crystal; space group; system; functional; remark; result
InGaZnO₄ in the amorphous state; -; "H atom (neighbours Ga at 1.65 Å (which has 3 O), Zn at 1.72 Å (3 O); nearest O at 2.75 and 2.85 Å) at an O vacancy holding one H (charge 0; as H on metal; the missing O was bonded to 1 Ga and 2 Zn; nearest metals Ga at 1.7 Å, Zn at 2.1 Å, In at 2.6 Å, Zn at 3.0 Å and Zn at 3.4 Å)"; HSE06 on r2SCAN geometries; "not checked against measurements; a learned potential made the glass; this form is never the stable one in HSE06"; "isotropic ¹H hyperfine coupling 26.1 MHz; principal ¹H hyperfine value (smallest in size) 22.4 MHz; principal ¹H hyperfine value (middle in size) 23.0 MHz; principal ¹H hyperfine value (largest in size) 32.9 MHz"
monolayer MoS2, after replacing 5.7 S per nm² by Cl; -; 1.40 nm² cell; r2SCAN+rVV10; a rebuilt layer, which a real surface needn't reach; number of broken back bonds in the cell 8
(1̄11) face of bare monoclinic HfO₂; -; ordered monolayer of the amine C4H11N (R-NH2 → RNH2*, R = butyl), 2.29 molecules/nm², 1 per cell; r2SCAN+rVV10 on rev-vdW-DF2 geometries; "this kind of calculation missed its lab check; such changes were mostly too negative"; change in work function on coating (the step in the vacuum level, with no band bending) -1.44 eV
H-elimination step SiH₂N(C(CH₃)(NCH₃))(CH₃)(ad) → SiHN(C(CH₃)(NCH₃))(CH₃)(ad) + H(ad) on the Ni termination of δ-Ni₂Si(100) (axis convention b < a < c); -; -; rev-vdW-DF2; not checked against measurements; reaction energy (each species adsorbed separately) 0.09 eV
conversion of Ni(CH₃C(O)CHC(CH₂)O)(acac)* to Ni(acac)* plus CH₃C(O)CHC(CH₂)O* on a NiSi(111) slab with a mixed Ni/Si top layer; -; acac: acetylacetonate; rev-vdW-DF2; "this method puts whole depositions too far uphill; close to its periodic image, so may depend on the cell's size"; reaction energy (each species adsorbed separately) -1.06 eV
gas-phase ion-pair dissociation e⁻ + MnO₂ → MnO⁺ + O⁻ + e⁻; -; -; B2GP-PLYP-D3(BJ)//ωB97X-D3(BJ); "not checked against measurements; spin-contaminated"; thermochemical threshold energy at 0 K 11.26 eV
beta-Ga₂O₃; No. 12; substitutional Na impurity at the Ga site (Na(Ga)), 4i Wyckoff site, 6 O neighbours, mean distance 1.99 Å; DD-RSH-CAM; -; "highest stable charge 4 e; lowest stable charge -2 e"
elementary step cyclo[CH(O)CHCH₂CHCHCH]* + O* -> cyclo[CCH(O)CHCHCHCH₂]* + OH* on the Rh(211) surface; -; -; r2SCAN+rVV10//rev-vdW-DF2; "the same calculation in rev-vdW-DF2 missed its lab check; the slab's lower magnetic state isn't used"; activation barrier from the separately adsorbed reactants 1.11 eV